We ran DFT-PBEsol on a ZrTiN(100) slab (space group Pmn21) (4.7 Å thick layer) and found that its density of states within about 0.2 eV of the Fermi energy is 1.002 states/eV per atom.
When a sheet of CoI2 (space group P-3m1) (layer count 1) is calculated with rev-vdW-DF2, the density of states within about 0.2 eV of the Fermi energy is 0.864 states/eV per atom, the spin polarization ratio near the Fermi energy is 99.08 % and the maximum local spin moment is 0.893 μ_B.
When a W3Mo(010) slab (space group Immm) (6.7 Å thick layer) is calculated with DFT-r2SCAN, the density of states within about 0.2 eV of the Fermi energy is 0.723 states/eV per atom.
We ran DFT-PBEsol on the (100) surface of T′-La2CuO4 (space group I4/mmm) (5.9 Å film) (remark: doubtful) and found that its density of states within about 0.2 eV of the Fermi energy is 0.226 states/eV per atom.